Simulation summary

Formula	System	expt.	Method	Computed band gap [eV]
2H-GaS	+2% axial strain in the [11-20] direction	unstrained GaS (P63/mmc): band gap 2.5 eV	DD-PBE0	2.42